Simulation summary

quartz (silicon dioxide) (space group P3221, No. 154), nitrogen incorporated on the oxygen sublattice complexed with hafnium incorporated on the silicon sublattice, lowest-energy structure taken separately for each charge / r2SCAN (remark: the supercell may bias an open shell's anisotropy; depends on the cell's size; not checked against measurements) / min eig(P_ij), elastic dipole tensor, q = +2, E_F − E_VBM = 0 (positive for expansion) -19.1 eV / P_2 (principal elastic dipole components ordered P_1 ≤ P_2 ≤ P_3, positive = expansive), q = +2, E_F = E_VBM 4.5 eV / maximum eigenvalue of the elastic dipole tensor P_ij for q = +2 and E_F = E_VBM (positive = expansive) 15.0 eV
baddeleyite-type hafnia, nitrogen incorporated on the oxygen sublattice complexed with indium incorporated on the hafnium sublattice, lowest-energy structure taken separately for each charge / HSE06 (remark: not checked against measurements) / min eig(P_ij), elastic dipole tensor, q = +4, E_F − E_VBM = 0 (positive for expansion) 9.4 eV / P_2 (principal elastic dipole components ordered P_1 ≤ P_2 ≤ P_3, positive = expansive), q = +4, E_F = E_VBM 21.3 eV / maximum eigenvalue of the elastic dipole tensor P_ij for q = +4 and E_F = E_VBM (positive = expansive) 24.4 eV
magnesia, platinum interstitial defect, lowest-energy state along the hop path / PBEsol (remark: not checked against measurements) / lowest principal value of the force dipole tensor at defect charge q = 0 (positive when it dilates the crystal) 27.2 eV / middle principal value of the elastic dipole tensor P_ij at q = 0 (positive = expands the crystal) 33.7 eV / largest principal value of the elastic dipole tensor in charge state 0 (positive for lattice expansion) 45.9 eV
cadmium telluride, cadmium divacancy, lowest-energy structure taken separately for each charge / DD-r2SCAN (remark: not checked against measurements) / min eig(P_ij), elastic dipole tensor, q = -2, E_F − E_VBM = 0 (positive for expansion) -13.1 eV / P_2 (principal elastic dipole components ordered P_1 ≤ P_2 ≤ P_3, positive = expansive), q = -2, E_F = E_VBM -8.5 eV / maximum eigenvalue of the elastic dipole tensor P_ij for q = -2 and E_F = E_VBM (positive = expansive) -7.6 eV
zinc blende Si0.5Ge0.5 (space group F-43m, No. 216), tungsten incorporated on the silicon sublattice, ordered phase of the alloy, minimum-energy defect configuration at each q / HSE06 (remark: the same atoms are lower as another defect; the spin is unsure; not checked against measurements) / min eig(P_ij), elastic dipole tensor, q = -1, E_F − E_VBM = 0 (positive for expansion) 2.9 eV / P_2 (principal elastic dipole components ordered P_1 ≤ P_2 ≤ P_3, positive = expansive), q = -1, E_F = E_VBM 2.9 eV / maximum eigenvalue of the elastic dipole tensor P_ij for q = -1 and E_F = E_VBM (positive = expansive) 4.9 eV
aluminum nitride, yttrium incorporated on the aluminum sublattice complexed with boron incorporated on the aluminum sublattice, lowest-energy structure taken separately for each charge / DD-r2SCAN (remark: not checked against measurements) / min eig(P_ij), elastic dipole tensor, q = -1, E_F − E_VBM = 0 (positive for expansion) -3.0 eV / P_2 (principal elastic dipole components ordered P_1 ≤ P_2 ≤ P_3, positive = expansive), q = -1, E_F = E_VBM 11.4 eV / maximum eigenvalue of the elastic dipole tensor P_ij for q = -1 and E_F = E_VBM (positive = expansive) 31.1 eV
fluorite calcium fluoride, sodium incorporated on the calcium sublattice complexed with lanthanum incorporated on the calcium sublattice, lowest-energy structure taken separately for each charge / DD-r2SCAN (remark: the supercell may bias an open shell's anisotropy; not checked against measurements) / min eig(P_ij), elastic dipole tensor, q = -1, E_F − E_VBM = 0 (positive for expansion) 7.0 eV / P_2 (principal elastic dipole components ordered P_1 ≤ P_2 ≤ P_3, positive = expansive), q = -1, E_F = E_VBM 9.6 eV / maximum eigenvalue of the elastic dipole tensor P_ij for q = -1 and E_F = E_VBM (positive = expansive) 10.7 eV
cuprite copper(I) oxide, chlorine incorporated on the oxygen sublattice complexed with chlorine incorporated on the oxygen sublattice, lowest-energy structure taken separately for each charge / DD-r2SCAN (remark: the supercell may bias an open shell's anisotropy; not checked against measurements) / min eig(P_ij), elastic dipole tensor, q = -1, E_F − E_VBM = 0 (positive for expansion) -9.8 eV / P_2 (principal elastic dipole components ordered P_1 ≤ P_2 ≤ P_3, positive = expansive), q = -1, E_F = E_VBM -5.4 eV / maximum eigenvalue of the elastic dipole tensor P_ij for q = -1 and E_F = E_VBM (positive = expansive) -1.7 eV
silicon, substitutional zinc complexed with substitutional aluminum, lowest-energy structure taken separately for each charge / HSE06 / min eig(P_ij), elastic dipole tensor, q = -1, E_F − E_VBM = 0 (positive for expansion) -4.2 eV / P_2 (principal elastic dipole components ordered P_1 ≤ P_2 ≤ P_3, positive = expansive), q = -1, E_F = E_VBM 9.9 eV / maximum eigenvalue of the elastic dipole tensor P_ij for q = -1 and E_F = E_VBM (positive = expansive) 9.9 eV
4H-silicon carbide (space group P63mc, No. 186), missing carbon atom complexed with germanium incorporated on the silicon sublattice, lowest-energy structure taken separately for each charge / r2SCAN (remark: not checked against measurements) / min eig(P_ij), elastic dipole tensor, q = +2, E_F − E_VBM = 0 (positive for expansion) -0.9 eV / P_2 (principal elastic dipole components ordered P_1 ≤ P_2 ≤ P_3, positive = expansive), q = +2, E_F = E_VBM 3.5 eV / maximum eigenvalue of the elastic dipole tensor P_ij for q = +2 and E_F = E_VBM (positive = expansive) 6.9 eV
zinc-blende GaSb (space group F-43m), Ga on Sb's site, in its lowest form at each charge / HSE06 (remark: not checked against measurements) / min eig(P_ij), elastic dipole tensor, q = -1, E_F − E_VBM = 0 (positive for expansion) -6.4 eV / P_2 (principal elastic dipole components ordered P_1 ≤ P_2 ≤ P_3, positive = expansive), q = -1, E_F = E_VBM -0.7 eV / maximum eigenvalue of the elastic dipole tensor P_ij for q = -1 and E_F = E_VBM (positive = expansive) -0.7 eV
gallium(III) arsenide, nitrogen interstitial defect, lowest-energy state along the hop path / PBEsol (remark: the same calculation in r2SCAN missed its lab check) / min eig(P_ij), elastic dipole tensor, q = -1, E_F − E_VBM = 0 (positive for expansion) -1.4 eV / P_2 (principal elastic dipole components ordered P_1 ≤ P_2 ≤ P_3, positive = expansive), q = -1, E_F = E_VBM 3.7 eV / maximum eigenvalue of the elastic dipole tensor P_ij for q = -1 and E_F = E_VBM (positive = expansive) 10.6 eV
β-silicon nitride, carbon incorporated on the nitrogen sublattice complexed with carbon incorporated on the nitrogen sublattice, lowest-energy structure taken separately for each charge / DD-r2SCAN (remark: not checked against measurements) / lowest principal value of the force dipole tensor at defect charge q = 0 (positive when it dilates the crystal) -9.3 eV / middle principal value of the elastic dipole tensor P_ij at q = 0 (positive = expands the crystal) 14.2 eV / largest principal value of the elastic dipole tensor in charge state 0 (positive for lattice expansion) 14.2 eV
corundum (aluminum oxide), lanthanum incorporated on the aluminum sublattice complexed with fluorine incorporated on the oxygen sublattice, lowest-energy structure taken separately for each charge / DD-r2SCAN (remark: not checked against measurements) / min eig(P_ij), elastic dipole tensor, q = +1, E_F − E_VBM = 0 (positive for expansion) 26.8 eV / P_2 (principal elastic dipole components ordered P_1 ≤ P_2 ≤ P_3, positive = expansive), q = +1, E_F = E_VBM 35.4 eV / maximum eigenvalue of the elastic dipole tensor P_ij for q = +1 and E_F = E_VBM (positive = expansive) 37.3 eV
cubic BAs (space group F-43m), interstitial Cl, in the lowest form on its migration path / PBEsol (remark: not checked against measurements) / min eig(P_ij), elastic dipole tensor, q = -1, E_F − E_VBM = 0 (positive for expansion) 8.5 eV / P_2 (principal elastic dipole components ordered P_1 ≤ P_2 ≤ P_3, positive = expansive), q = -1, E_F = E_VBM 9.4 eV / maximum eigenvalue of the elastic dipole tensor P_ij for q = -1 and E_F = E_VBM (positive = expansive) 40.5 eV
gallium(III) nitride, fluorine interstitial defect complexed with zinc incorporated on the gallium sublattice, lowest-energy structure taken separately for each charge / r2SCAN (remark: not checked against measurements) / min eig(P_ij), elastic dipole tensor, q = -1, E_F − E_VBM = 0 (positive for expansion) 10.3 eV / P_2 (principal elastic dipole components ordered P_1 ≤ P_2 ≤ P_3, positive = expansive), q = -1, E_F = E_VBM 11.7 eV / maximum eigenvalue of the elastic dipole tensor P_ij for q = -1 and E_F = E_VBM (positive = expansive) 19.9 eV